DFT results

At the transition-state theory on r2SCAN+rVV10 level, the reaction [C4H9S]* + WOCl4 → Cl* + [C4H9S]WOCl3 at a full inhibitor layer of butanethiol (bound by BuSH → C4H9S* + ½ H2; 6.1 per nm²), less one molecule per cell, on bare W(110) (1.48 nm² cell, gas at 10 Pa) (remark: not checked against measurements; from a constrained structure, not a true saddle; the adsorbed precursor is ionized, so this holds only at about one per cell; the reference layer relaxed to a lower form; the top may be a constrained point on the way into the layer; with estimated vibrations) shows a base-10 logarithm of the per-site net rate in s⁻¹ at 250 °C, assuming no competing reactions of -7.8, a base-10 logarithm of the per-site net rate in s⁻¹ at 400 °C, assuming no competing reactions of -2.6 and a base-10 logarithm of the per-site net rate in s⁻¹ at 550 °C, assuming no competing reactions of -1.0.

At the transition-state theory on optB88-vdW//r2SCAN+rVV10 level, the reaction MoO2Cl2 → MoOCl2(H)* + O* (in which the surface's Si-Ge bond parts, with what it took from the surface in brackets) at a full inhibitor layer of (dimethylamino)trimethylsilane (bound by SiMe3(NMe2) + H* → SiC3H9* + C2H7N; 3.3 per nm²), less one molecule per cell, on OH/H-terminated Si₀.₅Ge₀.₅(100) (Si-OH and Ge-H on every dimer, alternating from side to side along the row) (in-plane cell area 1.22 nm², pressure of the gas 10 Pa) (remark: not checked against measurements; a structure isn't fully relaxed; from a constrained structure, not a true saddle; one random arrangement of the alloy; other bonds change too; the product can fall back, so it assumes a further step that takes 1 s; with estimated vibrations) shows a base-10 logarithm of the per-site net rate in s⁻¹ at 250 °C, assuming no competing reactions of -6.1, a base-10 logarithm of the per-site net rate in s⁻¹ at 400 °C, assuming no competing reactions of -6.5 and a base-10 logarithm of the per-site net rate in s⁻¹ at 550 °C, assuming no competing reactions of -7.9.

At the transition-state theory on r2SCAN+rVV10 level, the reaction SiH3(NSi2H6) → SiH2(NSi2H6)* + H* at a full inhibitor layer of aniline (bound by aniline → C6H6N* + ½ H2; 5.4 per nm²), less one molecule per cell, on bare Cu(111) (1.48 nm² cell, gas at 10 Pa) (remark: not checked against measurements; an unconfirmed saddle; assumes that the H is carried off; the top may be a constrained point on the way into the layer; with estimated vibrations) shows a base-10 logarithm of the per-site net rate in s⁻¹ at 150 °C, assuming no competing reactions of -0.3, a base-10 logarithm of the per-site net rate in s⁻¹ at 250 °C, assuming no competing reactions of -0.7 and a base-10 logarithm of the per-site net rate in s⁻¹ at 350 °C, assuming no competing reactions of -0.9.

According to transition-state theory on rev-vdW-DF2//r2SCAN+rVV10, the reaction Ru(EtCp)2 → C14H17Ru* + H* (by C-H scission; Ru(EtCp)2 = bis(ethylcyclopentadienyl)ruthenium) at a full inhibitor layer of butyltrihydroxysilane (bound by Si(nBu)(OH)3 → SiC4H11O3* + ½ H2; 5.1 per nm²) on bare ruthenium(0001) (in-plane cell area 1.57 nm², pressure of the gas 10 Pa) (remark: not checked against measurements; from a constrained structure, not a true saddle; the final products' energy is unknown; with estimated vibrations) has a base-10 logarithm of the per-site net rate in s⁻¹ at 150 °C, assuming no competing reactions of -54.1, a base-10 logarithm of the per-site net rate in s⁻¹ at 250 °C, assuming no competing reactions of -44.1 and a base-10 logarithm of the per-site net rate in s⁻¹ at 350 °C, assuming no competing reactions of -37.3.

At the transition-state theory on optB88-vdW//r2SCAN+rVV10 level, the reaction Mo(CO)6 → Mo(CO)5* + CO* at a full inhibitor layer of 1,2,4-triazole (bound by triazole → C2H2N3* + ½ H2; 5.6 per nm²) on clean TiN(100) (in-plane cell area 1.78 nm², pressure of the gas 10 Pa) (remark: not checked against measurements; from a constrained structure, not a true saddle; its electronic state is in doubt; the final products' energy is unknown; with estimated vibrations) shows a base-10 logarithm of the per-site net rate in s⁻¹ at 150 °C, assuming no competing reactions of -47.2, a base-10 logarithm of the per-site net rate in s⁻¹ at 250 °C, assuming no competing reactions of -38.6 and a base-10 logarithm of the per-site net rate in s⁻¹ at 350 °C, assuming no competing reactions of -32.7.

At the transition-state theory on optB88-vdW//r2SCAN+rVV10 level, the reaction O-H* + Ru(tmm)(CO)3 → O-Ru(CO)3(tmm·H)* (Ru(tmm)(CO)3 = tricarbonyl(trimethylenemethane)ruthenium) at a full inhibitor layer of 1,3-diisopropylimidazol-2-ylidene (bound by IiPr + H* → C9H17N2*; 0.7 per nm²) on amorphous SiO2 with 4.1 OH per nm² (1.45 nm² cell, gas at 10 Pa) (remark: not checked against measurements; one patch of a glass that a learned potential made; the product can fall back, so it assumes a further step that takes 1 s; the slab has a lower form; with estimated vibrations) shows a base-10 logarithm of the per-site net rate in s⁻¹ at 150 °C, assuming no competing reactions of -3.7, a base-10 logarithm of the per-site net rate in s⁻¹ at 250 °C, assuming no competing reactions of -5.5 and a base-10 logarithm of the per-site net rate in s⁻¹ at 350 °C, assuming no competing reactions of -6.9.

At the transition-state theory on r2SCAN+rVV10 level, the reaction MoH(C5H5)2* + H2 → MoH2(C5H5)* + CpH on Cu2O(100) with 5.6 bridging OH per nm² (a model of copper's native oxide), carrying the product of MoCp2H2 → MoH(C5H5)2* + H* (in-plane cell area 1.43 nm², pressure of the gas 10 Pa) (remark: not checked against measurements) shows a base-10 logarithm of the per-site net rate in s⁻¹ at 150 °C, assuming no competing reactions of -20.5, a base-10 logarithm of the per-site net rate in s⁻¹ at 250 °C, assuming no competing reactions of -16.1, a base-10 logarithm of the per-site net rate in s⁻¹ at 350 °C, assuming no competing reactions of -13.1 and a base-10 logarithm of the per-site net rate in s⁻¹ at 450 °C, assuming no competing reactions of -10.9.

According to transition-state theory on ωB97M-V//r2SCAN+rVV10, the reaction O-H* + ZnEt2 → O-ZnEt* + C2H6 (ZnEt2 = diethylzinc) at a full inhibitor layer of aniline (bound by aniline + OH* → C6H6N* + H2O; 4.2 per nm²) on a-HfO₂ with a surface OH coverage of 6.7 per nm² (in-plane cell area 1.19 nm², pressure of the gas 10 Pa) (remark: not checked against measurements; one patch of a glass that a learned potential made; with estimated vibrations) has a base-10 logarithm of the per-site net rate in s⁻¹ at 150 °C, assuming no competing reactions of -11.0, a base-10 logarithm of the per-site net rate in s⁻¹ at 250 °C, assuming no competing reactions of -9.3 and a base-10 logarithm of the per-site net rate in s⁻¹ at 350 °C, assuming no competing reactions of -8.1.

At the transition-state theory on optB88-vdW//r2SCAN+rVV10 level, the reaction Ru(tmm)(CO)3 → RuC7H6O3* (in which the surface's O-H bond parts; Ru(tmm)(CO)3 = tricarbonyl(trimethylenemethane)ruthenium) on hydroxylated hexagonal La2O3(0001), with 10.0 OH per nm² (1.20 nm² cell, gas at 10 Pa) (remark: r2SCAN+rVV10 missed its lab check on sticking probabilities; includes a rearrangement of the surface; the product can fall back, so it assumes a further step that takes 1 s; the slab has a lower form; the surface has many forms, and lower ones may exist) shows a base-10 logarithm of the per-site net rate in s⁻¹ at 150 °C, assuming no competing reactions of -1.7, a base-10 logarithm of the per-site net rate in s⁻¹ at 250 °C, assuming no competing reactions of -4.3, a base-10 logarithm of the per-site net rate in s⁻¹ at 350 °C, assuming no competing reactions of -6.0 and a base-10 logarithm of the per-site net rate in s⁻¹ at 450 °C, assuming no competing reactions of -7.3.

According to transition-state theory on rev-vdW-DF2//r2SCAN+rVV10, the reaction O-H* + Ru(cymene)(chd) → O-Ru(chd)(cymene·H)* (Ru(cymene)(chd) = (1,3-cyclohexadiene)(p-cymene)ruthenium) on model of the native oxide film on cobalt, wurtzite CoO(0001) with bridging OH at a surface density of 5.7 nm⁻² (in-plane cell area 1.40 nm², pressure of the gas 10 Pa) (remark: this method missed its lab check on sticking probabilities; a lower path may exist; the product can fall back, so it assumes a further step that takes 1 s; this method nearly closes the oxide's gap; with estimated vibrations) has a base-10 logarithm of the per-site net rate in s⁻¹ at 150 °C, assuming no competing reactions of -15.7, a base-10 logarithm of the per-site net rate in s⁻¹ at 250 °C, assuming no competing reactions of -15.8, a base-10 logarithm of the per-site net rate in s⁻¹ at 350 °C, assuming no competing reactions of -15.8 and a base-10 logarithm of the per-site net rate in s⁻¹ at 450 °C, assuming no competing reactions of -15.9.

At the transition-state theory on optB88-vdW//r2SCAN+rVV10 level, the reaction O-H* + Ru(cymene)(chd) → O-Ru(cymene)(chd·H)* (Ru(cymene)(chd) = (1,3-cyclohexadiene)(p-cymene)ruthenium) on amorphous MoO3 with 4.1 OH per nm² (a model of molybdenum's native oxide) (1.46 nm² cell, gas at 10 Pa) (remark: r2SCAN+rVV10 missed its lab check on sticking probabilities; a lower path may exist; an upper limit; from a constrained structure, not a true saddle; one patch of a glass that a learned potential made; the product can fall back, so it assumes a further step that takes 1 s; with estimated vibrations) shows a base-10 logarithm of the per-site net rate in s⁻¹ at 150 °C, assuming no competing reactions of -8.0, a base-10 logarithm of the per-site net rate in s⁻¹ at 250 °C, assuming no competing reactions of -6.5, a base-10 logarithm of the per-site net rate in s⁻¹ at 350 °C, assuming no competing reactions of -5.6 and a base-10 logarithm of the per-site net rate in s⁻¹ at 450 °C, assuming no competing reactions of -6.0.

According to transition-state theory on rev-vdW-DF2//r2SCAN+rVV10, the reaction MoO2Cl2 → MoO2Cl* + Cl* at a full inhibitor layer of aniline (bound by aniline → C6H6N* + ½ H2; 3.9 per nm²) on distorted bare cubic TaN(100) surface (in-plane cell area 1.54 nm², pressure of the gas 10 Pa) (remark: not checked against measurements; a surface atom is drawn up, over an unknown barrier; from a constrained structure, not a true saddle; its electronic state is in doubt; the adsorbed precursor is ionized, so this holds only at about one per cell; the ideal slab's distortion is peculiar to this cell; the product can fall back, so it assumes a further step that takes 1 s; the top may be a constrained point on the way into the layer; with estimated vibrations) has a base-10 logarithm of the per-site net rate in s⁻¹ at 250 °C, assuming no competing reactions of -9.2, a base-10 logarithm of the per-site net rate in s⁻¹ at 400 °C, assuming no competing reactions of -10.5 and a base-10 logarithm of the per-site net rate in s⁻¹ at 550 °C, assuming no competing reactions of -11.3.

According to transition-state theory on optB88-vdW//r2SCAN+rVV10, the reaction [C8H18O3P]* + Mo(CO)6 → [C8H18O3P]Mo(CO)5* + CO at a full inhibitor layer of octylphosphonic acid (bound by OctPO3H2 + NH2* → PC8H18O3* + NH3; 4.3 per nm²) on amorphous Si₃N₄ surface with 4.3 NH₂ nm⁻² and 4.3 NH nm⁻² (in-plane cell area 1.16 nm², pressure of the gas 10 Pa) (remark: not checked against measurements; from a constrained structure, not a true saddle; its edge-sharing tetrahedra may be unusually reactive; one patch of a glass that a learned potential made; the final products' energy is unknown; the slab has a lower form; with estimated vibrations) has a base-10 logarithm of the per-site net rate in s⁻¹ at 150 °C, assuming no competing reactions of -48.0, a base-10 logarithm of the per-site net rate in s⁻¹ at 250 °C, assuming no competing reactions of -38.9 and a base-10 logarithm of the per-site net rate in s⁻¹ at 350 °C, assuming no competing reactions of -32.7.

According to transition-state theory on optB88-vdW//r2SCAN+rVV10, the reaction Hf(MeCp)2Me(OMe) → HfC13H17O(Cl)* + CH3* (in which the surface's Si-Cl bond parts, with what it took from the surface in brackets; Hf(MeCp)2Me(OMe) = methoxo(methyl)bis(methylcyclopentadienyl)hafnium) on Si(100)-(2×1), with one Cl on each dimer atom (1.18 nm² cell, gas at 10 Pa) (remark: r2SCAN+rVV10 missed its lab check on sticking probabilities; a product has no bond to the surface, and might desorb; with estimated vibrations) has a base-10 logarithm of the per-site net rate in s⁻¹ at 150 °C, assuming no competing reactions of -14.2, a base-10 logarithm of the per-site net rate in s⁻¹ at 250 °C, assuming no competing reactions of -12.0, a base-10 logarithm of the per-site net rate in s⁻¹ at 350 °C, assuming no competing reactions of -10.5 and a base-10 logarithm of the per-site net rate in s⁻¹ at 450 °C, assuming no competing reactions of -9.4.

At the transition-state theory on rev-vdW-DF2//r2SCAN+rVV10 level, the reaction Ru(EtCp)2 → Ru(EtCp)* + EtCp* (Ru(EtCp)2 = bis(ethylcyclopentadienyl)ruthenium) on hydroxylated (0001) surface of wurtzite ZnO with 5.6 bridging OH groups per nm² (in-plane cell area 1.08 nm², pressure of the gas 10 Pa) (remark: this method missed its lab check on sticking probabilities; crowded by its periodic images; the polar slab has an unscreened field; the product can fall back, so it assumes a further step that takes 1 s; the saddle covers only part of the step) shows a base-10 logarithm of the per-site net rate in s⁻¹ at 150 °C, assuming no competing reactions of -10.3, a base-10 logarithm of the per-site net rate in s⁻¹ at 250 °C, assuming no competing reactions of -9.7, a base-10 logarithm of the per-site net rate in s⁻¹ at 350 °C, assuming no competing reactions of -10.3 and a base-10 logarithm of the per-site net rate in s⁻¹ at 450 °C, assuming no competing reactions of -10.7.

At the transition-state theory on ωB97M-V//r2SCAN+rVV10 level, the reaction O-H* + MoO2Cl2 → O-MoO2Cl* + HCl at a full inhibitor layer of butylphosphonic acid (bound by BuPO3H2 + OH* → PC4H10O3* + H2O; 1.4 per nm²) on amorphous WO₃ with 4.1 OH/nm² (model of the native oxide on W) (in-plane cell area 1.46 nm², pressure of the gas 10 Pa) (remark: not checked against measurements; an unconfirmed saddle; one patch of a glass that a learned potential made; with estimated vibrations) shows a base-10 logarithm of the per-site net rate in s⁻¹ at 250 °C, assuming no competing reactions of -0.2, a base-10 logarithm of the per-site net rate in s⁻¹ at 400 °C, assuming no competing reactions of -0.4 and a base-10 logarithm of the per-site net rate in s⁻¹ at 550 °C, assuming no competing reactions of -0.5.